DFT results

Zn(0001)/BaZrN$_2$(001) stack | r2SCAN+rVV10 with HSE06 band edges (remark: this method failed a lab check: a barrier's change between two metals on one substrate) | electron injection barrier: 1.16 eV | hole injection barrier: 0.822 eV
V$_2$Se$_9$(110)/monoclinic Ga$_2$O$_3$(100) heterojunction | r2SCAN+rVV10 with HSE06 band edges | E$_v$(V$_2$Se$_9$) - E$_v$(Ga$_2$O$_3$): 2.61 eV | E$_c$(V$_2$Se$_9$) - E$_c$(Ga$_2$O$_3$): -0.0256 eV
Hf3Si2 [P4/mbm] | r2SCAN+rVV10 | work of adhesion to the MgO(001) surface from r2SCAN with the rVV10 van der Waals correction: 1.64 J/m^2
CoAl(110) in contact with S-terminated 211 MAX-type Ti$_2$SC(0001) | r2SCAN+rVV10 | separation work: 2.24 J/m^2 | work of adhesion (capped at twice the metal surface energy): 2.24 J/m^2 | contact angle θ: 99.4 deg | interface distance d$_{int}$: 2.01 angstrom
Cr$_3$Si(100)/Ca$_2$ZnN$_2$(001) | r2SCAN+rVV10 | d$_{min}$ (film–substrate): 1.77 angstrom | interface dipole Δ: 2.45 eV
C2/c NdB3O6(10-1) on Fd-3m Si(110), fit 3 | r2SCAN+rVV10 | ideal work of separation (W$_{sep}$): 0.605 J/m^2 | d$_{min}$ (film–substrate): 1.72 angstrom | interface dipole Δ: -1.94 eV
HfS$_2$/HfSe$_2$ vdW heterojunction | r2SCAN+rVV10 with HSE06 band edges (remark: this method failed a lab check: barrier for holes) | E$_v$(HfSe$_2$) - E$_v$(HfS$_2$): 0.994 eV
GaSb/In$_{0.375}$Ga$_{0.625}$As$_{0.4375}$Sb$_{0.5625}$ heterojunction on a (001) GaSb substrate | HSE06 + SOC | E$_c$(In$_{0.375}$Ga$_{0.625}$As$_{0.4375}$Sb$_{0.5625}$) - E$_c$(GaSb): -0.477 eV | E$_v$(GaSb) - E$_v$(In$_{0.375}$Ga$_{0.625}$As$_{0.4375}$Sb$_{0.5625}$): 0.171 eV | computed bandgap of GaSb: 0.589 eV | computed bandgap of In$_{0.375}$Ga$_{0.625}$As$_{0.4375}$Sb$_{0.5625}$: 0.284 eV
AlSb(110)/CaCd$_2$Sb$_2$(10$\bar{1}$1) heterojunction | r2SCAN+rVV10 with HSE06 band edges | E$_v$(AlSb) - E$_v$(CaCd$_2$Sb$_2$): -0.382 eV | E$_c$(AlSb) - E$_c$(CaCd$_2$Sb$_2$): 0.593 eV
TmIn$_3$(110)/monoclinic HfO$_2$(11$\bar{1}$) stack, lattice match 2 | r2SCAN+rVV10 with HSE06 band edges (remark: this method failed a lab check: a barrier's change between two metals on one substrate; 4f levels left out) | electron injection barrier: 1.14 eV | hole injection barrier: 4.52 eV
Dy(0001)/Er(0001) | r2SCAN+rVV10 | ideal work of separation (W$_{sep}$): 2.63 J/m^2 | d$_{min}$ (film–substrate): 3.48 angstrom | work function difference (Dy minus Er): 0.000539 eV
CdBr$_2$(0001) [4H polytype]/hexagonal CdS(10$\bar{1}$0) | r2SCAN+rVV10 | ideal work of separation (W$_{sep}$): 0.253 J/m^2 | d$_{min}$ (film–substrate): 3.27 angstrom | interface dipole Δ: -0.584 eV
Pb$_2$OClF(111)/CaCd$_2$As$_2$(0001) | r2SCAN+rVV10 | ideal work of separation (W$_{sep}$): 0.512 J/m^2 | d$_{min}$ (film–substrate): 2.31 angstrom | interface dipole Δ: -0.875 eV
WSi2N4 on MoTe2 | HSE06 with r2SCAN's spin-orbit shift | computed bandgap of MoTe$_2$: 1.37 eV | computed bandgap of WSi$_2$N$_4$: 2.73 eV
P63/mmc SrIn2P2(0001) on P-3m1 BaMg2As2(0001) | r2SCAN+rVV10 with HSE06 band edges | E$_v$(SrIn$_2$P$_2$) - E$_v$(BaMg$_2$As$_2$): 0.934 eV | E$_c$(SrIn$_2$P$_2$) - E$_c$(BaMg$_2$As$_2$): 0.363 eV
Ir$_3$Si(001)/Ta$_3$I$_7$(001) stack | r2SCAN+rVV10 with HSE06 band edges (remark: this method failed a lab check: a barrier's change between two metals on one substrate) | electron injection barrier: 0.411 eV | hole injection barrier: 0.832 eV
NdSF(001)/WO$_3$(001) heterojunction | r2SCAN+rVV10 with HSE06 band edges (remark: 4f levels left out) | E$_v$(NdSF) - E$_v$(WO$_3$): 2.10 eV | E$_c$(NdSF) - E$_c$(WO$_3$): 2.49 eV
monolayer HfSe2 on Rh(111) | r2SCAN+rVV10 | unrelaxed W$_{sep}$: 1.35 J/m^2 | vertical distance between the monolayer and the surface: 2.27 angstrom | WF of the contact: 5.17 eV | change in vacuum level upon adsorption of the 2D material: -0.236 eV
F-43m InAs(111)A on R-3m Sb2Te3(0001) | r2SCAN+rVV10 | ideal work of separation (W$_{sep}$): 0.403 J/m^2 | d$_{min}$ (film–substrate): 3.18 angstrom | interface dipole Δ: 0.111 eV
Ag$_4$LaCa [Imm2] | r²SCAN | magnetic moment: 0.00 μ_B/atom
Ga$_2$AsP(100) [zincblende (110)]/CaIn$_2$P$_2$(10$\bar{1}$0) heterojunction | r2SCAN+rVV10 with HSE06 band edges | E$_v$(Ga$_2$AsP) - E$_v$(CaIn$_2$P$_2$): -1.10 eV | E$_c$(Ga$_2$AsP) - E$_c$(CaIn$_2$P$_2$): -0.486 eV
Ta$_2$Ni(211)/CaF$_2$(111) | r2SCAN+rVV10 (remark: this method failed a lab check: work of separation) | ideal work of separation (W$_{sep}$): 0.866 J/m^2
cubic TaN(100)/ScPtSb(110), lattice match 2 | r2SCAN+rVV10 | d$_{min}$ (film–substrate): 2.36 angstrom | interface dipole Δ: -1.21 eV
CoSi$_2$ on a BAs(110) substrate | r²SCAN | γ$_{int}$: 1.49 J/m^2
KYS$_2$(10$\bar{1}$4)/LiZnP(110) | r2SCAN+rVV10 | ideal work of separation (W$_{sep}$): 0.768 J/m^2 | d$_{min}$ (film–substrate): 2.38 angstrom | interface dipole Δ: -0.666 eV
PdTe$_2$(0001)/MgO(100) | r2SCAN+rVV10 (remark: this method failed a lab check: work of separation) | ideal work of separation (W$_{sep}$): 0.373 J/m^2
Fm-3m CoSi2(110) on P63mc AlN(11-20) | r2SCAN+rVV10 (remark: this method failed a lab check: work of separation) | ideal work of separation (W$_{sep}$): 2.38 J/m^2
TaAs$_2$(100)/hexagonal MoS$_2$(0001) | r2SCAN+rVV10 (remark: this method failed a lab check: work of separation) | ideal work of separation (W$_{sep}$): 0.349 J/m^2
F-43m TiPtSn(110) on F-43m BP(110) | r2SCAN+rVV10 with HSE06 band edges | E$_v$(TiPtSn) - E$_v$(BP): 0.113 eV | E$_c$(TiPtSn) - E$_c$(BP): -0.631 eV
Rb$_2$O(111)/MgBr$_2$(0001), lattice match 2 | r2SCAN+rVV10 | ideal work of separation (W$_{sep}$): 0.155 J/m^2 | d$_{min}$ (film–substrate): 3.47 angstrom | interface dipole Δ: -0.648 eV
PtSe2(0001) (P-3m1)/LiCoO2(0001) (R-3m) stack | r2SCAN+rVV10 (remark: this method failed a lab check: work of separation) | ideal work of separation (W$_{sep}$): 0.544 J/m^2
Im-3m Ta(110) on P-3m1 CaMg2As2(10-11) | r2SCAN+rVV10 with HSE06 band edges (remark: this method failed a lab check: a barrier's change between two metals on one substrate) | electron injection barrier: 0.205 eV | hole injection barrier: 1.64 eV